Calculated properties

| formula | case | functional | remark | result |
|---|---|---|---|---|
| amorphous In-Zn oxide (In:Zn = 5:1) | O atom (neighbours In at 2.05 Å (which has 5 O), In at 2.06 Å (5 O), In at 2.13 Å (6 O)), defect-free, quenched sample 3, 1 eV broadening, energy scale calibrated to ZnO's measured peak | r2SCAN with a full core hole | such values missed their lab check; a learned potential made the glass | E_onset (O K-edge, σ = 0.25 Mb) 531.01 eV; O K-edge absorption centroid position in the 528–548 eV window 538.64 eV; E_peak (O K-edge XAS, peak 1 of 3) 533.1 eV; E_peak (O K-edge XAS, 2nd of 3 peaks) 535.2 eV; energy of the 3rd of 3 absorption maxima at the oxygen K edge 545.8 eV |
| CuI + H2O2 → Cu(OOH) + HI (gas-phase protonolysis) | - | collision-limit rate theory on PBE0-D3(BJ)//ωB97X-D3(BJ) | the same calculation in ωB97M-V missed its lab check on rates; no saddle was found, and the real rate may be far lower | log10 of an upper limit on the rate constant (cm³ molecule⁻¹ s⁻¹) at 100 °C in the high-pressure limit -31.9; log10 of an upper limit on the rate constant (cm³ molecule⁻¹ s⁻¹) at 200 °C in the high-pressure limit -27.0; log10 of an upper limit on the rate constant (cm³ molecule⁻¹ s⁻¹) at 300 °C in the high-pressure limit -23.8; log10 of an upper limit on the rate constant (cm³ molecule⁻¹ s⁻¹) at 400 °C in the high-pressure limit -21.5 |